{"compound": "In2O3 (amorphous)", "system": "In atom (bonded to 5 O; 3.20 Å from the defect) at an O vacancy (charge +2; the missing O was bonded to 3 In; nearest metals In at 2.2 Å, In at 2.3 Å, In at 2.4 Å, In at 3.1 Å and In at 3.2 Å)", "method": "LAK on r2SCAN geometries", "remark": "such values missed their lab check, which had only other elements; a learned potential made the glass", "quadrupole coupling C_Q of ¹¹⁵In [MHz]": -286}
{"compound": "SiH2I adsorbed on the Br-precovered (6.4 nm⁻²), Si-terminated (112) surface of tetragonal WSi2", "system": "in-plane cell area 1.24 nm²", "method": "r2SCAN+rVV10//rev-vdW-DF2", "remark": "the same calculation in rev-vdW-DF2 missed its lab check on clean surfaces; the surface itself rearranges; the layer rearranges into a higher form than its reference, and a lower one may exist; an adsorbed state may be short-lived; the layer has a lower arrangement that the search missed", "change in adsorption energy from the clean surface (positive if weaker) [eV]": 1.47}
{"compound": "Ge(100)-(2×1), with one OH and one H on each dimer, and every OH on the same side of the row", "system": "etch step (*Ge)2(*GeH)Ge(OH) + HCl(g) → (*Ge)2(*GeH)GeCl + H2O(g) (HCl replacing OH), at the Ge that starts bonded to O at 1.80, Ge at 2.44, Ge at 2.45 and Ge at 2.52 Å, whose 1.80 Å bond breaks, 1.28 nm² cell", "method": "HSE06-D3(BJ)//r2SCAN+rVV10 with a CCSD(T) cluster correction", "remark": "r2SCAN+rVV10 missed its lab check on barriers; a higher saddle may lie on the way; a proton is already shared or passed in the adsorbed state; the saddle covers only a later part of the step", "activation barrier (from the adsorbed state) [eV]": 0.21}
{"compound": "gas-phase conversion of HfI4 to Hf(SiCl3)I3 via silylation by Si2Cl6 with release of SiCl3I", "method": "ωB97X-D3(BJ)", "activation entropy at 298 K and 1 bar (from separated reactants, singlet path) [J/(mol K)]": -194.8, "zero-point contribution to the activation enthalpy (from separated reactants, singlet path) [kJ/mol]": 1.5}